Crystal	Case	Functional	Remark	Result
a-InGaZnO4 at a low density of 5.53 g/cm³	In atom (bonded to 4 O and 1 H; to 5 O without the defect; 1.90 Å from the defect) at an O vacancy holding one H (charge +1; as H on metal; the missing O was bonded to 1 In, 1 Ga and 1 Zn; nearest metals Zn at 1.9 Å, In at 2.1 Å, Ga at 2.7 Å, Zn at 3.4 Å and Zn at 3.4 Å)	LAK on r2SCAN geometries	such values missed their lab check, which had only other elements; a learned potential made the glass; includes a lasting rearrangement of the glass	¹¹⁵In quadrupole coupling C_Q (eQV_zz/h) -265 MHz
low quartz (silicon dioxide)	defect pair of Mg incorporated on the Si sublattice and N incorporated on the O sublattice, charge 0, spin 1/2, about C1 symmetry, nucleus: Mg with 3 O at 1.84 to 2.30 Å and 1 N at 2.10 Å, part of the defect, 2.1 Å from the atom with the most spin	hybrid DFT (HSE06)	the isotropic part lacks core polarization	smallest-magnitude principal value of the ²⁵Mg hyperfine tensor 1.88 MHz; ²⁵Mg HFC principal component A_ii (middle in magnitude) 2.86 MHz; largest-magnitude principal value of the ²⁵Mg hyperfine tensor 2.95 MHz